Simulation summary

| crystal | space group | case | theory | remark | result |
|---|---|---|---|---|---|
| the gas-phase silylation AlH(CH3)2 + Si2Cl6 → AlH(SiCl3)(CH3) + SiCl3CH3 | - | - | r2SCAN-D4//ωB97X-D3(BJ) | not checked against measurements | enthalpic barrier at 298 K from infinitely separated reactants along the singlet reaction path 85.2 kJ/mol |
| diffusion of the pair of substitutional Si and a vacancy on Ti sites along the Σ5 (210)[001] symmetric tilt grain boundary in rock-salt TiN | - | - | DFT-r2SCAN | not checked against measurements | Em along [1-20] 3.36 eV |
| monoclinic YAl3N4 | Cm, monoclinic | substitutional Ru impurity at the Y site, alloy with an ordered atomic arrangement | DFT-r2SCAN | the spin is unsure | unpaired electron number in the q = +2 state 1; unpaired electron number in the q = +1 state 0.0; unpaired electron number in the q = 0 state 1; μ_Ru in the PAW sphere at defect charge state q = +2 0.57 μ_B; μ_Ru in the PAW sphere at defect charge state q = 0 0.67 μ_B |
| amorphous multicomponent oxide with In, Ga and Zn cations in a mole ratio of 3:1:2 | - | O atom (neighbours Ga at 1.87 Å (which has 4 O), Zn at 1.98 Å (4 O), Zn at 1.99 Å (4 O), In at 2.54 Å (4 O); 3.35 Å from the defect) at an O vacancy (charge 0; the missing O was bonded to 2 In and 1 Ga; nearest metals Ga at 1.5 Å, In at 1.8 Å, In at 2.5 Å, Ga at 3.4 Å and Zn at 3.5 Å), broadened by 1 eV, energy scale aligned to the experimental peak of ZnO | r2SCAN with a full core hole | such values missed their lab check; a learned potential made the glass | O K-edge absorption threshold (taken at a cross-section of 0.25 Mb) 531.85 eV; O K-edge XAS centroid (528–548 eV) 538.27 eV; 1st peak energy in O K-XANES (of 2 peaks) 535.0 eV; O K-edge XAS peak position (peak 2 of 2) 544.7 eV |
| germanium (100) surface, 2×1 dimer reconstruction, with one hydrogen atom on each dimer atom | - | reaction Ge-H* + PH3 → Ge-PH2* + H2, cell footprint 1.28 nm², gas pressure set to 10 Pa | transition-state theory on optB88-vdW//r2SCAN+rVV10 | r2SCAN+rVV10 missed its lab check on sticking probabilities; with estimated vibrations | log10 of the rate constant from the adsorbed state in s⁻¹ at 250 °C -6.4 |
| perovskite-type SrHfO3 in which gallium replaces 1 of the hafnium atoms and fluorine replaces 1 of the oxygen atoms in 8 formula units | - | stress-free P1 cell, most stable ordering found, pseudocubic frame with a ≤ b ≤ c | r2SCAN+rVV10 | not checked against measurements; includes local shifts around the defects | mean polar off-centring of hafnium along the a axis 0.001 angstrom; average Hf polar off-centering along b 0.004 angstrom; mean Hf polar displacement ⟨uc⟩ 0.021 angstrom; P_ionic from formal oxidation states 1.2 μC cm⁻² |
| amorphous multicomponent oxide with In, Ga and Zn cations in a mole ratio of 1:3:2 | - | Ga atom (neighbours O at 1.86, 1.93, 1.96 and 2.06 Å; H at 1.76 and 2.15 Å; nearest metal Zn at 2.86 Å; 1.76 Å from the defect) at an O vacancy holding two H (charge 0; as two H on metals; the missing O was bonded to 2 In and 1 Ga; nearest metals In at 1.8 Å, Ga at 1.8 Å, In at 2.3 Å, Ga at 3.1 Å and Ga at 3.2 Å) | LAK ΔSCF on r2SCAN geometries | not checked against measurements; a learned potential made the glass | Ga 2p binding energy relative to the average for gallium in the defect-free film 0.50 eV |
| 4H-SiC | - | defect pair of a C self-interstitial and a substitutional B impurity at the Si site, 4H polytype, charge -1, on the Si site with 4 C at 1.88 to 1.89 Å, atom: C with 1 B at 1.48 Å and 2 C at 1.60 Å, part of the defect | DFT-r2SCAN | - | ground-state partial charge on carbon from Bader analysis -1.10 e |
| Li2AgSn | F-43m | (110) top surface, current along [1-10], single crystal with fully diffuse surfaces | r2SCAN + a Boltzmann size-effect model | not checked against measurements; its bulk resistivity comes from a calculation that missed its lab check | electrical resistivity as a 5 nm thin film at 295 K 18.5 μΩ-cm; electrical resistivity as a 10 nm thin film at 295 K 14.1 μΩ-cm; electrical resistivity as a 20 nm thin film at 295 K 11.5 μΩ-cm |
| gaseous SiCl2(OiPr) | - | name: dichloro(isopropoxo)silicon | binary-encounter-Bethe (BEB) theory on Hartree-Fock orbitals with an ωB97M-V threshold | not checked against measurements | total electron-impact ionization cross section at the peak 17.5 Å²; peak position of the electron-impact ionization cross section 76 eV |
| LuPdGa2 | Cmcm | r2SCAN structure, axes a < c < b | r2SCAN + Boltzmann transport with a constant relaxation time | this method missed its lab check on Hall coefficients for a constant mean free path | ordinary Hall coefficient R0 at 295 K in a weak field parallel to a (negative for electron-like carriers) 2.64 ×10⁻¹⁰ m³/C; 295 K ordinary Hall coeff. (low field, B along b, − for electrons, + for holes) 5.36 ×10⁻¹⁰ m³/C; ordinary Hall resistivity per unit field ρH/B at 295 K for weak B along c (negative for electron-like conduction) 4.07 ×10⁻¹⁰ m³/C; directionally averaged low-field Hall coefficient R0 at T = 295 K 4.02 ×10⁻¹⁰ m³/C |
| solid Zr(C13H14)(OMe)(Me) (C13H14 has SMILES CC(C)(c1ccc[cH-]1)c1ccc[cH-]1) | - | molecular crystal, SG P21/c, 4 f.u./primitive cell | rev-vdW-DF2 | - | mean distance between bonded zirconium and oxygen atoms 1.951 angstrom; mean distance between bonded zirconium and carbon atoms 2.514 angstrom; nearest H–H distance between neighbouring molecules 2.04 angstrom; shortest intermolecular C···H distance 2.73 angstrom; shortest intermolecular O···H distance 2.53 angstrom |
| amorphous Si3N4, surface groups: 4.3 NH2/nm² + 4.3 NH/nm² | - | reaction [C2H3O2]* + Mo(NMe2)4 → NMe2* + [C2H3O2]Mo(NMe2)3 (Mo(NMe2)4 = tetrakis(dimethylamido)molybdenum) at a full inhibitor layer of acetic acid (bound by AcOH + NH2* → C2H3O2* + NH3; 4.3 per nm²), cell footprint 1.16 nm², gas pressure set to 10 Pa | transition-state theory on r2SCAN+rVV10 | not checked against measurements; its edge-sharing tetrahedra may be unusually reactive; one patch of a glass that a learned potential made; the slab has a lower form; with estimated vibrations | log10 of the net rate per site in s⁻¹ at 150 °C, ignoring competing reactions -23.6; log10 of the net rate per site in s⁻¹ at 250 °C, ignoring competing reactions -19.6; log10 of the net rate per site in s⁻¹ at 350 °C, ignoring competing reactions -16.9 |
| SiH3(NEt2) adsorbed on amorphous HfO2 with 6.7 OH per nm² | - | coverage 0.84 per nm², intact | r2SCAN+rVV10 | one small patch, and a learned potential made the glass | adsorbate net charge from Bader analysis 0.02 e; vacuum level shift upon adsorption -0.35 eV |
| pair of neutral Pd and W atoms in vacuum | - | lowest-energy electronic solution found, classical scattering integral over the repulsive part of the pair potential, energy as ECM | scalar-relativistic r2SCAN | not checked against measurements | momentum-transport cross section for collisions at 100 eV 4.90 Å²; momentum-transport cross section for collisions at 300 eV 3.30 Å²; momentum-transport cross section for collisions at 1000 eV 1.97 Å²; momentum-transport cross section for collisions at 3000 eV 1.12 Å² |
| unimolecular decomposition C3F6⁻ → F + CF3CFCF⁻ in vacuum | - | parent molecule: hexafluoropropene | ωB97M-V//ωB97X-D3(BJ) | not checked against measurements | energy change on dissociation at 0 K 2.92 eV |